Simulation summary

## HfZrO4 (P21), Al on Hf's site
HSE06 results
trap level Et − Ev (+/−): 1.32 eV
trap depth Ec − Et (+/−): 4.41 eV

## SrBe13 intermetallic (No. 226), (100)-oriented surface, outermost layer a half-occupied layer of Sr, subsurface 2 Be
r2SCAN results
vacuum work function: 2.93 eV

## cobalt aluminum silicide Co2AlSi (No. 225), (100)-oriented surface, outermost layer a half-occupied layer of AlSi, subsurface 2 Co
r2SCAN results
surface energy γ: 2.75 J/m^2

## cadmium zinc telluride CdZn3Te4 (No. 215)
r²SCAN+rVV10 results
shortest Zn–Te distance: 2.65 Å
shortest Cd–Te distance: 2.79 Å

## SrSbSe2F (P4/nmm), (100) surface, ending in SrSbSe2F over SrSbSe2F
r²SCAN+rVV10 results
outward shift δz of outer Sr atoms with respect to mid-slab: -0.13 Å
outward shift δz of outer Sb atoms with respect to mid-slab: 0.03 Å
outward shift δz of outer F atoms with respect to mid-slab: 0.11 Å

## sodium aluminum iodide NaAlI4 (No. 62), (010)-oriented surface, outermost layer a half-occupied layer of I, subsurface NaAlI2, from the bulk band edges
HSE06 results
CBM depth below vacuum: 2.75 eV

## LuSBr (No. 59)
HSE06 results
calculated single-layer band gap: 3.98 eV

## scandium cobalt phosphide ScCoP (No. 62), (100)-oriented surface, outermost layer Sc, subsurface Co
r2SCAN results
surface energy γ: 2.04 J/m^2

## Sc2GeTe4 (No. 12), neutral Te vacancy, 4i, frac. coords. 0.12 0 0.46, μ_Te at the Te-rich limit
r²SCAN+rVV10 results
defect formation enthalpy ΔHf: 2.92 eV

## Ba4Sb6O19 (No. 197), Cl on the O site, Wyckoff position 2a (0, 0, 0)
r²SCAN with HSE06 band edges results
trap depth Ec − Et (+/0): 0.05 eV

## monoclinic ZrO2 (No. 14), complex formed by Cl on the O site and Mg on the Zr site
HSE06 results
remark: the host may rearrange around Cl_O–Mg_Zr(+1)
spin magnetic moment in the +1 charge state: 0 μB

## rutile-type MnF2, (100)-oriented surface, outermost layer F, subsurface Mn
r²SCAN+U results
sphere-integrated magnetic moment of the topmost manganese atoms: 4.14 μB

## w-AlN, complex formed by Ga on the Al site and Si on the Al site
r2SCAN results
metastable trap level Et − Ev (0/−): 4.66 eV

## kieserite-type ZnSeO4·H2O, (010)-oriented surface, outermost layer 2 O, subsurface 2 H, from the bulk band edges
HSE06 results
CBM depth below vacuum: 4.79 eV

## wurtz-kesterite ZnCu2SiS4, S vacancy, Wyckoff position 2a (0.62, 0.14, 0.99)
DD-RSH-CAM results
trap level Et − Ev (2+/0): 0.68 eV
trap depth Ec − Et (2+/0): 3.05 eV
trap level Et − Ev (0/−): 2.74 eV
trap depth Ec − Et (0/−): 0.99 eV
trap level Et − Ev (−/2−): 2.94 eV
trap depth Ec − Et (−/2−): 0.80 eV

## NiSb2O4 (No. 135), (100)-oriented surface, outermost layer SbO2 (out of Sb2O2), subsurface Sb (out of Sb2O2) and O
r²SCAN+U results
outward shift δz of outer O atoms with respect to mid-slab: 0.29 Å
outward shift δz of outer Sb atoms with respect to mid-slab: 0.13 Å